DFT results

Task: estimate the HSE06 (relaxed in HSE06) result for interstitial O2 in a-InGaZnO with In:Ga:Zn = 1:1:2 (at a void-edge site hosting molecular O2 (S = 1) at q = 0, neither O coordinated to a metal) (remark: a learned potential made the glass; not checked against measurements, and a related check on crystals missed; one site in one model).
Answer: U_eff 0.79 eV

Task: estimate the DD-PBE0 result for the O-site N dopant in amorphous InGaZnO (In/Ga/Zn = 10/1/1) (where the host O had one 1.86 Å bond to Ga and three bonds to In of 2.18, 2.24 and 2.28 Å) (remark: a learned potential made the glass; not checked against measurements, and a related check on crystals missed; a single hole may be bound too weakly; one site in one model).
Answer: U_eff -0.69 eV

Q: What does DD-PBE0 give for N on O's site in amorphous InGaZnO4 of low density (5.53 g/cm³) (at an O site originally bonded to Zn at 2.07 Å, In at 2.09 Å, In at 2.15 Å, Zn at 2.17 Å) (remark: a learned potential made the glass; not checked against measurements, and a related check on crystals missed; a single hole may be bound too weakly; one site in one model)?
A: The U_eff is 0.88 eV.

Q: What does DD-PBE0 give for nitrogen incorporated in place of oxygen in an amorphous Ga-Zn-O network (Ga-to-Zn ratio of 1 to 1) (O site originally coordinated by two Ga at 1.92 and 1.96 Å and two Zn at 2.00 and 2.21 Å) (remark: a learned potential made the glass; not checked against measurements, and a related check on crystals missed; a single hole may be bound too weakly; one site in one model)?
A: The U_eff is 0.26 eV.

Q: What does HISS give for an O vacancy near the interface of monoclinic-phase HfO2(001) on an amorphous SiO2 layer (site 3.4 Å inside monoclinic HfO2, counted from interface 1, coordinated to 3 Hf) (remark: one site in one model; a nearby site is lower; a lower state of another sort isn't counted; the same calculation in HSE06 missed its lab check)?
A: The effective electron correlation energy, U_eff, of the defect in charge state 0 is 1.47 eV.

Task: estimate the HISS result for H_i near the SiO2/Si-strained Si0.5Ge0.5(001) interface (5.6 Å inside a-SiO2 from interface 1, coordinated by 1 O (q = +1) or 1 Si (q = -1)) (remark: one site in one model; its depth differs with its charge; the same calculation in HSE06 missed its lab check).
Answer: effective electron correlation energy, U_eff, of the defect in charge state 0 -1.02 eV

Q: What does r2SCAN give for N on O's site in amorphous In-Ga-Zn oxide (In:Ga:Zn = 4:2:3) (at an O site originally bonded to In at 2.07 Å, In at 2.10 Å, In at 2.17 Å) (remark: a learned potential made the glass; not checked against measurements, and a related check on crystals missed; a single hole may be bound too weakly; one site in one model)?
A: The U_eff is 0.57 eV.

Task: estimate the HSE06 result for interstitial O2 in a-InGaZnO with In:Ga:Zn = 4:1:1 (at a void-edge site hosting molecular O2 (S = 1) at q = 0, neither O coordinated to a metal) (remark: a learned potential made the glass; not checked against measurements, and a related check on crystals missed; one site in one model).
Answer: U_eff -0.29 eV